monoclinic HfO2, Sn–N defect pair (Sn_Hf–N_O), charge 0, spin 1/2, on the O site with 3 Hf at a mean 2.08 Å, about C1 symmetry, nucleus: Hf with 6 O at 2.03 to 2.23 Å and 1 N at 2.16 Å, 2.16 Å from the atom with the most spin
functional: r2SCAN on HSE06 geometries
remark: this charge is never the stable one
integrated spin magnetization in the atom's Voronoi volume: -0.005 electrons